Simulation summary

## delta-FeSe, (0001) in-plane biaxial strain of +1.5%, no out-of-plane cell relaxation
LDA results
net magnetic moment μ: 1.16 μ_B/atom

## Rb₅GdMo₄O₁₆ (P2/m)
PBE+U results
net magnetic moment μ: 0.27 μ_B/atom

## FeAs2O6 (Pmna)
r2SCAN results
net magnetic moment μ: 0.44 μ_B/atom

## Sr₃Fe₂O₅Br₂ (I4/mmm), +1.5% isotropic strain within the (001) plane
LDA results
remark: not the ground state
net magnetic moment μ: 0.64 μ_B/atom